[HISS] wurtzite gallium nitride in P63mc, no. 186, Pb on the Ga site (Pb_Ga), M_tot = 0 μ_B at q = +1, M_tot = 1 μ_B at q = 0 (remark: such barriers missed their lab check, and real ones can be far lower): Marcus barrier for electron capture in charge state +1 = 0.00 eV, Eb,p (classical, CC diagram, q = 0 before capture) = 1.86 eV, Marcus barrier for hole capture in charge state 0 = 1.81 eV
[HISS] beta-Si3N4 in P63/m, C on Si's site next to interstitial H, net spin 0 μB at charge +1 and 1 μB at charge 0 (remark: one charge is never the lowest (negative U); one vibration describes it poorly; such barriers missed their lab check, and real ones can be far lower): Marcus barrier for electron capture in charge state +1 = 0.90 eV, Eb,p (classical, CC diagram, q = 0 before capture) = 1.96 eV, Marcus barrier for hole capture in charge state 0 = 1.00 eV
[DFT (r2SCAN)] baddeleyite-type hafnium oxide, Rh on the Hf site (Rh_Hf), M_tot = 1 μ_B at q = 0, M_tot = 0 μ_B at q = -1 (remark: the host also self-traps holes; such barriers missed their lab check, and real ones can be far lower): Marcus barrier for hole capture in charge state -1 = 0.10 eV
[hybrid DFT (HSE06)] beta-Ga2O3 in C2/m, vacancy of Ga, on the Ga site with 4 O neighbours at a mean 1.84 Å, net spin 2 μB at charge +1 and 1 μB at charge 0 (remark: the same atoms are lower as another defect; one charge is never the lowest (negative U); such barriers missed their lab check, and real ones can be far lower): Marcus barrier for electron capture in charge state +1 = 0.25 eV
[DFT (r2SCAN)] 4H-silicon carbide in P63mc, no. 186, B–vacancy defect pair (B_Si–Vac_Si), hexagonal–hexagonal Si site pair, spin magnetic moment per defect of 1 μB at charge 0 and 0 μB at charge -1 (remark: the same atoms are lower as another defect; may be a broken-symmetry spin state; the spin is unsure; such barriers missed their lab check, and real ones can be far lower): Marcus barrier for electron capture in charge state 0 = 1.71 eV, Marcus barrier for hole capture in charge state -1 = 0.04 eV
[HISS] diamond cubic Si in Fd-3m, Se on Si's site next to a vacancy of Si, net spin 1 μB at charge +1 and 2 μB at charge 0 (remark: the spin is unsure; the carrier changes its orbital on the way; such barriers missed their lab check, and real ones can be far lower): Marcus barrier for electron capture in charge state +1 = 0.21 eV, Marcus barrier for hole capture in charge state 0 = 0.25 eV
[DFT (r2SCAN)] IGZO in P2/m, no. 10, N interstitial (N_i), ordered cation arrangement, net magnetization 0 μB (q = +5), 1 μB (q = +4) (remark: one charge is never the lowest (negative U); an unsure charge correction; the carrier changes its orbital on the way; one charge would lose its carrier to a band; from an extrapolated curve; such barriers missed their lab check, and real ones can be far lower): Marcus barrier for electron capture in charge state +5 = 0.19 eV, Marcus barrier for hole capture in charge state +4 = 0.79 eV
[HISS] low quartz (silica), Cu on the Si site (Cu_Si), M_tot = 2 μ_B at q = -1, M_tot = 1 μ_B at q = -2 (remark: such barriers missed their lab check, and real ones can be far lower): Marcus barrier for electron capture in charge state -1 = 2.08 eV
[HISS] hafnon (hafnium silicate), O vacancy defect (Vac_O), M_tot = 0 μ_B at q = +2, M_tot = 1 μ_B at q = +1 (remark: one charge is never the lowest (negative U); other motions may carry the capture; one vibration describes it poorly; such barriers missed their lab check, and real ones can be far lower): Marcus barrier for electron capture in charge state +2 = 0.17 eV
[hybrid DFT (HSE06)] bixbyite In2O3 in Ia-3, Al on In's site, on the In site with 6 O neighbours at a mean 2.19 Å, net spin 1 μB at charge +1 and 0 μB at charge 0, in a metastable form at charge 0 (remark: from an extrapolated curve; such barriers missed their lab check, and real ones can be far lower): Marcus barrier for electron capture in charge state +1 = 0.12 eV